Calculations on WMoTe₄ (space group Pm) (-2% biaxial strain in the (001) plane) with PBE+D3(BJ) yield a distance from molybdenum to the furthest atom in its first coordination sphere of 2.818 Å.
Calculations on Hf₃MoN₄ (space group Pmn2₁) (+0.8% uniaxial strain along [001]) with DFT (LDA) yield a distance from molybdenum to the furthest atom in its first coordination sphere of 2.264 Å and an average transverse strain of -0.169 %.
With PBE+D3(BJ), we obtain for MoSeS (space group C2/m) (+2% biaxial strain in the (100) plane) a distance from molybdenum to the furthest atom in its first coordination sphere of 2.545 Å and a strain component in the direction normal to (100) of -0.751 %.
Calculations on WMoO₆ (space group Imma) (at 2 GPa) with DFT (r2SCAN) yield a distance from molybdenum to the furthest atom in its first coordination sphere of 1.892 Å and a relative change in volume ΔV/V0 of -1.486 %.
Calculations on WMoN2 (space group Imm2) (-2% uniaxial strain along [100]) with DFT (r2SCAN) yield a distance from molybdenum to the furthest atom in its first coordination sphere of 2.200 Å and an average transverse strain of 0.474 %.
With DFT-PBE, we obtain for W₅MoN₆ (space group Pmm2) a distance from molybdenum to the furthest atom in its first coordination sphere of 2.329 Å.
With DFT-PBEsol, we obtain for MoFeAl₆ (space group C2/m) (-1.2% biaxial strain in the (100) plane) a distance from molybdenum to the furthest atom in its first coordination sphere of 2.825 Å and a strain component in the direction normal to (100) of 0.770 %.
Calculations on TaW₂Mo₃ (space group Pm) (+0.75% uniaxial strain along [100]) with DFT-PBEsol yield a distance from molybdenum to the furthest atom in its first coordination sphere of 3.222 Å and an average transverse strain of -0.237 %.
With DFT (r2SCAN), we obtain for MoRe₂Se₄ (space group P1) a distance from molybdenum to the furthest atom in its first coordination sphere of 2.682 Å.
With PBE+D3(BJ), we obtain for WMoO4 (space group Cm) (at 4 GPa) a distance from molybdenum to the furthest atom in its first coordination sphere of 2.052 Å and a relative change in volume ΔV/V0 of -5.226 %.
With DFT-PBEsol, we obtain for MoGa₄ (space group Immm) (at 4 GPa) a distance from molybdenum to the furthest atom in its first coordination sphere of 2.807 Å and a relative change in volume ΔV/V0 of -3.234 %.
With DFT-PBE, we obtain for HfMoWTiO8 (space group Pmmm) (+1% biaxial strain in the (100) plane) a distance from molybdenum to the furthest atom in its first coordination sphere of 2.087 Å and a strain component in the direction normal to (100) of -0.951 %.